Calculated properties

We ran DFT-PBEsol on Cu3Co (Fm-3m) (on the lattice of Cu3Al) and found that its average DOS within approximately ±0.2 eV of the Fermi level is 1.494 states/eV per atom, its mean Fermi speed is 1.697 10⁵ m/s, its DOS spin polarization near EF is -76.49 % and its maximum local spin moment is 1.469 μ_B. We ran DFT-PBE on hexagonal TaWSe₄ (P-6m2) (in the TaWS₄ lattice) and found that its average DOS within approximately ±0.2 eV of the Fermi level is 0.466 states/eV per atom. When tetragonal TaSF₂ (P4/mmm) (biaxially strained by +2% in the (001) plane) is calculated with DFT (LDA), the average DOS within approximately ±0.2 eV of the Fermi level is 0.461 states/eV per atom, the mean Fermi speed is 5.071 10⁵ m/s and the mean biaxial stress (tension positive) is 5.695 GPa. When cubic ordered Ta₀.₂₅Nb₀.₇₅ (Fm-3m) ((001) in-plane biaxial strain of +2%, no out-of-plane cell relaxation) is calculated with DFT (LDA), the average DOS within approximately ±0.2 eV of the Fermi level is 1.520 states/eV per atom and the mean Fermi speed is 5.148 10⁵ m/s. When hexagonal rubidium graphite (P6/mmm) ((0001) in-plane biaxial strain of +3%, no out-of-plane cell relaxation) is calculated with PBE+D3(BJ), the average DOS within approximately ±0.2 eV of the Fermi level is 0.243 states/eV per atom. We ran DFT-PBE on body-centered cubic molybdenum (+1.2% uniaxial deformation along [111]) and found that its average DOS within approximately ±0.2 eV of the Fermi level is 0.629 states/eV per atom, its mean Fermi speed is 7.851 10⁵ m/s, its E_strain is 2.009 meV/atom and its uniaxial normal stress (compression negative) is 3.130 GPa. We ran DFT-PBE on BaNi2As2 (C2/m) (+2% biaxial strain in the (001) plane) and found that its average DOS within approximately ±0.2 eV of the Fermi level is 0.756 states/eV per atom, its E_strain is 5.440 meV/atom and its mean biaxial stress (tension positive) is 2.287 GPa. We ran PBE+D3(BJ) on orthorhombic Si₄CGe₃ (Amm2) (+1.6% axial strain along [010] at fixed cross-section) (remark: doubtful) and found that its average DOS within approximately ±0.2 eV of the Fermi level is 0.108 states/eV per atom. We ran DFT (LDA) on Pt3Au (Pm-3m) and found that its average DOS within approximately ±0.2 eV of the Fermi level is 1.033 states/eV per atom and its mean Fermi speed is 4.075 10⁵ m/s. When B2 nickel monoaluminide is calculated with TPSS, the average DOS within approximately ±0.2 eV of the Fermi level is 0.412 states/eV per atom and the mean Fermi speed is 7.056 10⁵ m/s. When rock salt scandium mononitride (in the HfN lattice) is calculated with DFT-PBEsol, the average DOS within approximately ±0.2 eV of the Fermi level is 0.029 states/eV per atom. When PdTe2 (P-3m1) (+3.38% shear strain between [1-100] and [0001]) is calculated with WC, the average DOS within approximately ±0.2 eV of the Fermi level is 0.481 states/eV per atom, the E_strain is 1.953 meV/atom and the shear stress is 0.890 GPa. When trigonal Au₂Ni₂In (P3m1) is calculated with DFT-PBEsol, the average DOS within approximately ±0.2 eV of the Fermi level is 0.987 states/eV per atom, the DOS spin polarization near EF is -46.67 % and the maximum local spin moment is 0.605 μ_B. We ran DFT (LDA) on hexagonal Ta₂VN₃ (P-6) (remark: doubtful) and found that its average DOS within approximately ±0.2 eV of the Fermi level is 0.192 states/eV per atom. We ran DFT-PBE on hexagonal chromium monophosphide (P6₃/mmc) (in the CrAs lattice) and found that its average DOS within approximately ±0.2 eV of the Fermi level is 0.615 states/eV per atom, its mean Fermi speed is 4.111 10⁵ m/s, its DOS spin polarization near EF is 33.27 % and its maximum local spin moment is 2.475 μ_B. We ran DFT-PBE on DyFePt4 (P-6m2) and found that its average DOS within approximately ±0.2 eV of the Fermi level is 3.168 states/eV per atom, its DOS spin polarization near EF is -76.88 % and its maximum local spin moment is 4.664 μ_B. Experiment gives Pb (Fm-3m) a shear modulus of 5.59 GPa (fcc), a Young's modulus of 16 GPa (thin rod), a C11 of 49.7 GPa (fcc, 298 K) and a C12 of 39.2 GPa (fcc, 298 K). We ran DFT-PBEsol on Pb (Fm-3m) and found that its average DOS within approximately ±0.2 eV of the Fermi level is 0.491 states/eV per atom, its mean Fermi speed is 14.29 10⁵ m/s, its VRH shear modulus G is 13.13 GPa, its VRH Young's modulus is 36.08 GPa, its elastic stiffness c11 is 56.76 GPa and its elastic stiffness c12 is 42.95 GPa. Experiment gives K (Im-3m) at ambient pressure a plasma energy of 3.84 eV (300 K, extrapolated from infrared, Drude fit from infrared). We ran AM05 on cubic potassium metal (Im-3m) (at 1 GPa) and found that its average DOS within approximately ±0.2 eV of the Fermi level is 0.698 states/eV per atom, its mean Fermi speed is 8.354 10⁵ m/s, its polarization-averaged intraband plasma energy is 4.455 eV and its directionally averaged resistivity–mean free path product is 19.75 10⁻¹⁶ Ω m². We ran DFT (LDA) on tetragonal TiNbC₂ (P4/mmm) (at 4.5 GPa) and found that its average DOS within approximately ±0.2 eV of the Fermi level is 0.322 states/eV per atom and its mean Fermi speed is 6.227 10⁵ m/s. When Ni3Cu3Sn2 (Pm) (at 6 GPa) is calculated with revPBE, the average DOS within approximately ±0.2 eV of the Fermi level is 0.523 states/eV per atom. When Li4CuInSn2 (R-3m) is calculated with DFT-PBE, the average DOS within approximately ±0.2 eV of the Fermi level is 0.333 states/eV per atom. When MnCo2 (P-3m1) (at 5 GPa) is calculated with DFT-PBEsol, the average DOS within approximately ±0.2 eV of the Fermi level is 1.493 states/eV per atom and the mean Fermi speed is 2.938 10⁵ m/s. When trigonal In₂S₂Se (P-3m1) is calculated with r²SCAN+D3(BJ), the average DOS within approximately ±0.2 eV of the Fermi level is 0.201 states/eV per atom. When cubic niobium stannide (Pm-3m) is calculated with DFT-r2SCAN, the average DOS within approximately ±0.2 eV of the Fermi level is 0.948 states/eV per atom. We ran DFT-PBEsol on AgTe3 (R3m) (on the lattice of InTe3) and found that its average DOS within approximately ±0.2 eV of the Fermi level is 0.618 states/eV per atom and its mean Fermi speed is 5.629 10⁵ m/s. We ran DFT-PBE on CoNiAl (I4mm) (+3% uniaxial strain along [110]) and found that its average DOS within approximately ±0.2 eV of the Fermi level is 1.364 states/eV per atom, its mean Fermi speed is 1.894 10⁵ m/s, its DOS spin polarization near EF is -64.33 %, its maximum local spin moment is 1.041 μ_B, its E_strain is 4.710 meV/atom and its uniaxial normal stress (compression negative) is 4.558 GPa. When D022 hafnium trialuminide is calculated with DFT-PBEsol, the average DOS within approximately ±0.2 eV of the Fermi level is 0.323 states/eV per atom and the mean Fermi speed is 6.413 10⁵ m/s. We ran DFT-PBE on tetragonal CdTi₄P₄S (I4/mmm) (at 8 GPa) and found that its average DOS within approximately ±0.2 eV of the Fermi level is 0.635 states/eV per atom. When tetragonal ordered Sn₀.₂₅Si₀.₇₅ (P-4m2) (in the GeSi₃ lattice) is calculated with DFT (LDA) (remark: doubtful), the average DOS within approximately ±0.2 eV of the Fermi level is 0.034 states/eV per atom. We ran revPBE on hexagonal ordered Ta₀.₅Nb₀.₅N (P-6m2) ((0001) in-plane biaxial strain of +2%, no out-of-plane cell relaxation) and found that its average DOS within approximately ±0.2 eV of the Fermi level is 0.208 states/eV per atom and its mean Fermi speed is 4.436 10⁵ m/s. When NbVMn (Imma) is calculated with LDA (VWN), the average DOS within approximately ±0.2 eV of the Fermi level is 1.191 states/eV per atom and the maximum local spin moment is 0.000 μ_B. When rhombohedral ordered Sn₀.₅Ge₀.₅ (R-3m) is calculated with AM05+SOC, the average DOS within approximately ±0.2 eV of the Fermi level is 0.184 states/eV per atom.